DFT results

Q: What does rev-vdW-DF2 give for the reaction MoOCl4* + SiH3* → MoOCl3* + SiH3Cl* on Mo/Si-terminated tetragonal MoSi2(110) (remark: the barrier may be too low, as DFT didn't follow the whole path)?
A: The stretched Mo-Cl bond length in the TS geometry (bond breaking) is 3.01 angstrom, the transition-state Cl–Si distance for the bond being formed is 2.77 angstrom, the abs(ν_imag) at the TS, rigid slab is 99 cm^-1, the net QTAIM charge on the adsorbate in the transition state is -1.51 e and the change in forward activation energy on including zero-point energy is 0.00 eV.

Task: estimate the rev-vdW-DF2 result for the decomposition of surface-bound MoCl4 to surface-bound MoCl3 and Cl on Mo(110) with 7.1 coadsorbed NH per nm² (surface cell area 1.12 nm²) (remark: the layer has a lower arrangement that the search missed; the barrier may be far too high, as the path may not begin at the reactant's lowest pose; the layer rearranges into a higher form than its reference, and a lower one may exist; the search may have missed a lower arrangement of the layer).
Answer: stretched Mo-Cl bond length in the TS geometry (bond breaking) 2.84 angstrom, abs(ν_imag) at the TS, rigid slab 67 cm^-1, net QTAIM charge on the adsorbate in the transition state -1.68 e and change in forward activation energy on including zero-point energy -0.02 eV

Task: estimate the rev-vdW-DF2 result for the transfer of one chlorine atom from adsorbed MoO(NH2)Cl4 to the Mo/N-terminated β-Mo2N(001) surface to leave adsorbed MoO(NH2)Cl3.
Answer: stretched Mo-Cl bond length in the TS geometry (bond breaking) 3.03 angstrom, abs(ν_imag) at the TS, rigid slab 29 cm^-1, net QTAIM charge on the adsorbate in the transition state -2.35 e and change in forward activation energy on including zero-point energy -0.01 eV

Q: What does rev-vdW-DF2 give for MoCl5(ads) → MoCl4(ads) + Cl(ads) on Si-terminated Mo3Si(110) (remark: the saddle has no imaginary mode on a rigid slab; it probably has a faster way to split)?
A: The stretched Mo-Cl bond length in the TS geometry (bond breaking) is 3.37 angstrom, the net QTAIM charge on the adsorbate in the transition state is -1.68 e and the change in forward activation energy on including zero-point energy is -0.01 eV.